| Compound | Space group | Functional | Remark | Result |
|---|---|---|---|---|
| Al2CO (aluminum monoxycarbide) | R-3m | MACE-MPA-0 (machine-learned potential) | - | lowest zone-center optical phonon frequency (negative if imaginary) 129.8 1/cm |
| CaAu2In2 | I4/mmm | HSE12 | - | DOS within ~0.2 eV of E_F 0.431 states/eV per atom |
| Y2ScZn3 | P4/mmm | BEEF-vdW | - | DOS within ~0.2 eV of E_F 1.133 states/eV per atom |
| RhPt2Zn | P4/mmm | HSE06 | without LO-TO splitting | highest optical phonon frequency at Γ 220 1/cm |
| ZrPdPt7 | Fmm2 | EAM (force field) | - | atomic volume 15.9 Å^3/atom |
| Mo3WO12 | P1 | HSE06 | - | average electron effective mass 0.59 m_0 |
| NbCdGa2 | P4/mmm | r2SCAN | - | ΔE_f -0.07 eV per atom |
| CuNCO | Cmcm | rev-vdW-DF2 | - | K_0 22 GPa |